DFT results

At the DFT-LDA level, Ba2SrZr2Nb2O12 in R-3m shows a CBM effective mass of 0.56 m₀. At the GGA-PBE level, SnGeSi2O8 in P1 shows a CBM effective mass of 0.79 m₀. According to r²SCAN, Y3NbO7 in Cmcm (remark: doubtful) has a CBM effective mass of 1.05 m₀. At the GGA-PBEsol level, triclinic Al2 As1 Ga1 P1 Sb1 in P1 (remark: doubtful) shows a CBM effective mass of 0.34 m₀. According to GLLB-SC, trigonal ordered Hf0.25Zr0.75Se2 in P-3m1 has a CBM effective mass of 0.49 m₀. At the PBEsol+D3(BJ) level, MgZnCl4 in P2/m shows a CBM effective mass of 0.53 m₀. At the GGA-PBE level, monoclinic O3 Si1 Zn1 in C2/m shows a CBM effective mass of 0.31 m₀. At the GGA-PBEsol level, H4MnO2BrCl in Cm (remark: not the ground state; doubtful) shows a CBM effective mass of 2.06 m₀. According to GGA-PBE, TiSnSi2O8 in Pm has a CBM effective mass of 1.02 m₀. According to DFT-LDA, monoclinic Ga8 S2 Se3 Te3 in Pm has a CBM effective mass of 0.12 m₀. At the GGA-PBEsol level, monoclinic Ag1 K1 O3 Si1 in C2/c shows a CBM effective mass of 0.43 m₀. At the GGA-PBE level, trigonal Ga2 In1 O6 Sc1 in P-3m1 shows a CBM effective mass of 0.30 m₀. At the GGA-PBE level, Rb2SnBr3Cl3 in Fmm2 shows a CBM effective mass of 0.47 m₀. According to r²SCAN+D3(BJ), an isolated sheet of trigonal Mo1 Se1 Te1 in P-3m1 (1 monolayer) has a CBM effective mass of 0.57 m₀. According to r²SCAN, LiAgTa2O6 in R32 has a CBM effective mass of 0.61 m₀. At the GGA-PBE level, monoclinic Ge1 Mg2 O6 Si1 in Cm shows a CBM effective mass of 0.41 m₀.